First-principles data

Ti2ZrPb3O9 (Pm) by DFT-r2SCAN => unit-cell parameter a 5.838 Å, cell length b 3.981 Å, c 8.983 Å, conventional-cell β 104.9 degrees
SrScHfPt2, (100) film, about 9 Å thick by BEEF-vdW => mean density of states in a window of roughly ±0.2 eV centred on EF 1.122 states/eV per atom
ordered Hg0.5Zn0.5S0.25Te0.75(010) surface (Cm), film thickness 4.3 Å by DFT-HSE06 => surface energy per unit area 0.11 J/m²
ZrTaAu8 (Cmmm) by DFT-HSE06 => formation energy from the elements -0.13 eV/atom